{"formula": "LaYPt2", "sg": "Amm2", "case": "(010) surface, 5.7 Å film", "xc": "DFT-r2SCAN", "DOS near EF (about ±0.2 eV) [states/eV per atom]": 0.745}